We ran PET-OMat-S (machine-learned potential) on a (100)-oriented surface of cadmium tin zinc telluride (CdSnZn₂Te₄) (C2/m) (13.7 Å thick) and found that its surface energy per unit area is 0.1 J m-2. We ran PBEsol+D3(BJ) on a neutral magnesium-on-cadmium antisite (Mg_Cd) in magnesium cadmium tin oxide (MgCd₂SnO₄) (Amm2) (32 atoms/cell) (remark: doubtful: a label or description may not fit the structure that was computed) and found that its calculated largest eigenvalue gap in the neighborhood of the Fermi level is 0.685 eV. We ran LDA on vanadium indium carbide (V₃InC₂) (P6₃/mmc) and found that its DOS within ~0.4 eV of EF is 0.655 states/eV per atom. When a neutral vacant indium site (Vac_In) (site 2 of 2) in intermetallic CaIn₆Sn (P4/mmm) (supercell size: 32 atoms, reference: pure elements) is calculated with PET-OMat-S (machine-learned potential), the defect formation enthalpy ΔHf is 0.5 eV.